Simulation summary

HSE06 gives Ge on Ga's site next to a vacancy of Ga in beta-Ga2O3 (space group C2/m) (charge -1, spin 1/2, on the Ga site with 4 O at a mean 1.84 Å and the Ga site with 4 O at a mean 1.84 Å, about Cs symmetry, nucleus: Ga with 4 O at 1.84 Å, 4.23 Å from the atom with the most spin) (remark: this charge is never the stable one; the isotropic part lacks core polarization) an isotropic hf interaction constant a of ⁶⁹Ga of 5.96 MHz and a dipolar hyperfine coupling T(⁶⁹Ga) (A∥ = A_iso + 2T) of 3.24 MHz.

PBEsol on HSE06 geometries gives a vacancy–B defect pair (V_Ga–B_Ga) in hexagonal gallium nitride (charge -2, spin 1/2, about C1 symmetry, nucleus: Ga with 4 N at 1.94 to 2.00 Å, 3.25 Å from the atom with the most spin) (remark: the isotropic part lacks core polarization) an isotropic hf interaction constant a of ⁶⁹Ga of -8.53 MHz and a dipolar hyperfine coupling T(⁶⁹Ga) (A∥ = A_iso + 2T) of 0.50 MHz.

r2SCAN on HSE06 geometries gives a missing Zn atom (V_Zn) in IGZO (InGaZnO₄) (space group P2/m) (Ga and Zn ordered in rows, charge -1, spin 1/2, about Cs symmetry, nucleus: Ga with 5 O at 1.85 to 2.18 Å, 4.46 Å from the atom with the most spin, mean of 2 alike) (remark: this charge is never the stable one; the isotropic part lacks core polarization; in a test radical the isotropic part was over 25% off the all-electron value) an isotropic hf interaction constant a of ⁶⁹Ga of -9.16 MHz and a dipolar hyperfine coupling T(⁶⁹Ga) (A∥ = A_iso + 2T) of 0.35 MHz.